Simulation summary

gaseous MgCp(NEt2)⁺, doublet, cation of: (cyclopentadienyl)(diethylamido)magnesium by ωB97X-D3(BJ) => Hirshfeld charge on Mg 0.60 e, Hirshfeld charge on the Cp ligand -0.08 e, Hirshfeld charge of the diethylamido group 0.47 e, integrated spin density on the Mg atom (Hirshfeld partitioning) 0.03, Hirshfeld spin population ρ<sub>s</sub>(Cp) 0.01, sum of Hirshfeld atomic spin populations over the diethylamido ligand 0.96
gaseous Mg(iPr)2, name: diisopropylmagnesium by ωB97X-D3(BJ) => Hirshfeld charge on Mg 0.64 e, Hirshfeld charge on each isopropyl ligand -0.32 e